DFT results

triclinic Sc₁₇TaMo₂TcO₃₆ [P1, #1] was studied in r²SCAN, where its density equals 4.69 g/cm³, its energy above competing phases equals 12 meV/atom and its cohesive energy equals 6.90 eV/atom.
Within r²SCAN+rVV10, hexagonal Ti₉Cd₂Tl₂Al₂C₅ [P6̄m2, #187] is found to have a density of 6.61 g/cm³, an energy above competing phases of 18 meV/atom, a cohesive energy of 5.58 eV/atom and a states at Fermi level of 0.34 per eV per atom.
rhombohedral Rh₁₅Pt₉Sn₄ [R3̄m, #166] was studied in r²SCAN, where its density equals 14.90 g/cm³, its cohesive energy equals 5.38 eV/atom and its states at Fermi level equals 1.105 per eV per atom.
Within r²SCAN+U, MnO [P63/mmc] is found to have a density of 4.64 g/cm³. In experiments on MnO (cubic, Fm-3m), the density is 5.37 g/cm³ (298 K).
Within r²SCAN+D4, monoclinic V(NH₃)O₂F [Pc, #7] is found to have a density of 2.75 g/cm³.
Within r²SCAN, hexagonal NiIr₃ [P6₃/mmc, #194] is found to have a density of 19.48 g/cm³, an energy above competing phases of 98 meV/atom, a cohesive energy of 6.42 eV/atom and a states at Fermi level of 0.79 per eV per atom.
cubic NaH (sodium hydride) [Pm3̄m, #221] was studied in r²SCAN+rVV10, where its density equals 1.62 g/cm³, its energy above competing phases equals 151 meV/atom and its cohesive energy equals 1.89 eV/atom. In the lab, NaH (Fm-3m) shows a cohesive energy of 91.7 kcal/mol (atomization energy per formula unit). In the lab, NaH (rock-salt, Fm-3m) shows a density of 1.4 g/cm³.
Within r²SCAN, hexagonal Ti₂W₂AlC₃ [P6̄m2, #187] is found to have a density of 9.34 g/cm³, a cohesive energy of 6.97 eV/atom and a states at Fermi level of 0.416 per eV per atom.
beta-InGaO₃ was studied in r²SCAN, where its density equals 6.26 g/cm³ and its cohesive energy equals 4.72 eV/atom.
Within r²SCAN, trigonal TaNb₂Re₃ [P3̄m1, #164] is found to have a density of 15.79 g/cm³, an energy above competing phases of 1 meV/atom, a cohesive energy of 7.65 eV/atom and a states at Fermi level of 0.22 per eV per atom.
Bi4MgO8 [P-1] was studied in r²SCAN, where its density equals 8.29 g/cm³, its energy above competing phases equals 89 meV/atom and its cohesive energy equals 3.96 eV/atom.
Within r²SCAN, trigonal Li₃Zr₆O₂ [P3̄m1, #164] is found to have a density of 4.82 g/cm³, an energy above competing phases of 105 meV/atom, a cohesive energy of 5.04 eV/atom and a states at Fermi level of 0.37 per eV per atom.
Within r²SCAN, sigma-phase W₂Os is found to have a density of 20.05 g/cm³, an energy above competing phases of 40 meV/atom, a cohesive energy of 8.00 eV/atom and a states at Fermi level of 0.63 per eV per atom.
Within r²SCAN, orthorhombic NbPtAl [Cmcm, #63] is found to have a density of 11.10 g/cm³, an energy above competing phases of 38 meV/atom, a cohesive energy of 6.01 eV/atom and a states at Fermi level of 0.54 per eV per atom.
tetragonal Nd₃Si₆N₁₁ [P4bm, #100] was studied in r²SCAN, where its density equals 5.08 g/cm³ and its energy above competing phases equals -48 meV/atom.
Within r²SCAN+rVV10, monoclinic LuY₃S₆ [P2₁/m, #11] is found to have a density of 5.00 g/cm³, an energy above competing phases of 10 meV/atom and a cohesive energy of 6.00 eV/atom.